First-principles data

formula & symmetry & theory & bulk elastic modulus [GPa] \\
\hline
monoclinic SnGeC₃Si₇ & Cm & PET-OMat-S (machine-learned potential) & 107 \\
orthorhombic Ca₆AuZn₅ & Cmmm & PET-OMat-S (machine-learned potential) & 33 \\
CoRh2Se3S & R-3m & SevenNet-0 (machine-learned potential) & 91 \\
monoclinic HfVMnSi₂ & C2/m & PET-OMat-S (machine-learned potential) & 165 \\
monoclinic InGa₆P₂N₂Sb₃ & Cm & PET-OMat-S (machine-learned potential) & 62 \\
RhPt3Pd3 & R-3 & DFT (PBEsol) & 252 \\
tetragonal KCo₂Se₂ & I4/mmm & MACE-MPA-0 (machine-learned potential) & 37 \\
orthorhombic BaSr₃PBr₅ & Imm2 & MACE-MPA-0+D3(BJ) (machine-learned potential) & 29 \\